Calculations on Co2PdGa3 in P4/mmm with DFT-r2SCAN yield a colour CIELAB (L*) of 70, a colour CIELAB (a*) of 2, a colour CIELAB (b*) of 0.00 and a colour CIELAB (C*) of 2. With DFT-HSE06, we obtain for CoHfCl6 in C2/c a sizes of the largest moments within atomic spheres (Co) of 2.68 μB. With DFT-r2SCAN, we obtain for Gd3Ir in Pnma a net magnetic moment of 5.75 μB/atom. Calculations on Y6AgIn2 in P42/mnm with DFT-r2SCAN yield a field gradient Vzz (Ag) of -2.03 ×10²¹ V/m², a field gradient's asymmetry (Ag) of 0.46, a field gradient Vzz (In) of -2.93 ×10²¹ V/m², a field gradient's asymmetry (In) of 0.71, a quadrupole coupling size (In) of 54.8 MHz and a highest NQR line (In) of 8.74 MHz.